trigonal ordered MoSe0.5Te1.5 [P3m1, trigonal], -1% (0001) biaxial strain by rev-vdW-DF2 → strain energy 2.641 meV/atom, half-trace of the in-plane stress tensor (compression negative) -1.718 GPa
Pt5TlSi [P4/mmm], +0.75% biaxial strain in the (001) plane by SevenNet-0 (machine-learned potential) → strain energy 0.974 meV/atom, half-trace of the in-plane stress tensor (compression negative) 1.219 GPa
hexagonal AgCaAs [P-62m, hexagonal], -0.8% (0001) biaxial strain by PET-MAD-S 1.6 (machine-learned potential) → strain energy 1.098 meV/atom, half-trace of the in-plane stress tensor (compression negative) -1.046 GPa
trigonal Bi3Te2Se [P3m1, trigonal], -0.8% (0001) biaxial strain by PBE+D3(BJ) → strain energy 0.887 meV/atom, half-trace of the in-plane stress tensor (compression negative) -0.550 GPa
hexagonal AlGaIn2O6 [P-6m2, hexagonal], -1% (0001) biaxial strain by DFT-PBEsol → strain energy 2.167 meV/atom, half-trace of the in-plane stress tensor (compression negative) -3.142 GPa
orthorhombic ordered CdS0.75Se0.25 [Pmm2, orthorhombic], -0.8% (001) biaxial strain by Stillinger-Weber (force field) → strain energy 1.163 meV/atom, half-trace of the in-plane stress tensor (compression negative) -0.915 GPa
AlBNP [P3m1], -1% biaxial strain in the (0001) plane by PET-OMat-S (machine-learned potential) → strain energy 2.860 meV/atom, half-trace of the in-plane stress tensor (compression negative) -4.092 GPa
10H-SiC [P3m1, trigonal], uniaxially strained by +1% along [1-100] by DFT-PBE → strain energy 1.468 meV/atom, σ_uniaxial (tensile > 0) 4.541 GPa
rhombohedral ordered Si1.5Ge1.5N4 [R3, rhombohedral], uniaxially strained by +1.5% along [0001] by MACE-MPA-0 (machine-learned potential) → strain energy 2.752 meV/atom, σ_uniaxial (tensile > 0) 5.465 GPa
monoclinic MgCaCl4 [C2/m, monoclinic], uniaxially strained by -1% along [010] by r²SCAN+D4 (remark: doubtful: it includes the strain energy of another functional's geometry) → strain energy 0.519 meV/atom
rhombohedral GaInPSb [R3m, rhombohedral], -0.5% (0001) biaxial strain by DFT-PBEsol → strain energy 0.523 meV/atom, half-trace of the in-plane stress tensor (compression negative) -0.606 GPa
wurtzite MgTe, +2% (11-20) biaxial strain by DFT-PBEsol → strain energy 4.296 meV/atom, half-trace of the in-plane stress tensor (compression negative) 1.063 GPa
trigonal ZnMgPI [P3m1, trigonal], +0.8% (0001) biaxial strain by PET-OMat-S (machine-learned potential) → strain energy 1.055 meV/atom, half-trace of the in-plane stress tensor (compression negative) 0.702 GPa
orthorhombic Al2Ga2InP5 [Imm2, orthorhombic], -2.4% (010) biaxial strain by GFN1-xTB (tight binding) → strain energy 11.51 meV/atom, half-trace of the in-plane stress tensor (compression negative) -3.453 GPa
Bi2Se2Te, sheet, +0.8% biaxial strain in its plane by DFT (LDA) → strain energy 0.905 meV/atom, average in-plane stress (tensile positive) 0.626 N/m
monoclinic ordered Sn0.375Si0.125Ge0.5 [Cm, monoclinic], -0.5% (001) biaxial strain by DFT-PBEsol → strain energy 0.441 meV/atom, half-trace of the in-plane stress tensor (compression negative) -0.537 GPa
cubic Cs3Sb [Fm-3m], +2.4% biaxial strain in the (110) plane by PBEsol+D3(BJ) → strain energy 4.829 meV/atom, half-trace of the in-plane stress tensor (compression negative) 0.726 GPa
orthorhombic SnO [Pmn21, orthorhombic], +1.5% [001]/[100] shear strain by PET-MAD-S 1.6+D3(BJ) (machine-learned potential) → strain energy 0.314 meV/atom, shear stress σs 0.374 GPa
ordered GeS0.5Se0.5, nanosheet, biaxially strained in plane by +1.2% by revPBE (remark: doubtful: it relaxed to a cell whose proportions differ from the given one's by over 8%) → strain energy 1.158 meV/atom, average in-plane stress (tensile positive) 0.392 N/m
monoclinic ScLuSi2O7 [C2, monoclinic], +3.6% (100) biaxial strain by MACE-MPA-0 (machine-learned potential) → strain energy 22.95 meV/atom, half-trace of the in-plane stress tensor (compression negative) 8.271 GPa
rhombohedral ZnCdAsI [R3m, rhombohedral], -1% (0001) biaxial strain by PET-OMAD-S (machine-learned potential) → strain energy 1.885 meV/atom, half-trace of the in-plane stress tensor (compression negative) -1.031 GPa
monoclinic ordered Ge0.8Si0.2 [C2/m, monoclinic], +1.6% (100) biaxial strain by DFT-PBE → strain energy 5.597 meV/atom, half-trace of the in-plane stress tensor (compression negative) 2.272 GPa
Ru2IrAg [Pmm2], -1% biaxial strain in the (001) plane by PET-OMAD-S (machine-learned potential) → strain energy 4.005 meV/atom, half-trace of the in-plane stress tensor (compression negative) -4.626 GPa
trigonal GaIn2As2Sb [P-3m1, trigonal], -2.4% equibiaxial strain in (0001), other strain components zero by DFT-PBE (remark: doubtful) → strain energy 11.04 meV/atom
cubic Cr3Ge [Pm-3m, cubic], -2.25% (111) biaxial strain by MACE-MPA-0 (machine-learned potential) → strain energy 12.63 meV/atom, half-trace of the in-plane stress tensor (compression negative) -7.717 GPa
InGaN2 [Cm], +1.5% uniaxial strain along [010] by GFN1-xTB (tight binding) → strain energy 1.107 meV/atom, σ_uniaxial (tensile > 0) 1.587 GPa
KCo2Hg9 [P6/mmm], +1% uniaxial strain along [1-100] by PET-OMat-S (machine-learned potential) → strain energy 0.240 meV/atom, σ_uniaxial (tensile > 0) 0.277 GPa
rhombohedral Ti2Zr2HfN5 [R3m, rhombohedral], -0.75% (0001) biaxial strain by DFT-PBEsol (remark: doubtful) → strain energy 1.940 meV/atom
MgZnO2 [Pmc21], +4.5% shear strain between [001] and [100] by PET-MAD-S 1.6 (machine-learned potential) → strain energy 3.546 meV/atom, shear stress σs 2.089 GPa
orthorhombic ordered Si0.5Sn0.5 [Pmma, orthorhombic], -3.6% (100) biaxial strain by GFN1-xTB (tight binding) → strain energy 25.39 meV/atom, half-trace of the in-plane stress tensor (compression negative) -4.034 GPa
orthorhombic ordered Sn0.5Ge0.5O2 [Cmmm, orthorhombic], -1% (001) biaxial strain by DFT-PBEsol → strain energy 2.552 meV/atom, half-trace of the in-plane stress tensor (compression negative) -3.461 GPa
trigonal Hf6O [P-31c, trigonal], +1% (0001) biaxial strain by PET-OMat-S (machine-learned potential) → strain energy 2.910 meV/atom, half-trace of the in-plane stress tensor (compression negative) 2.271 GPa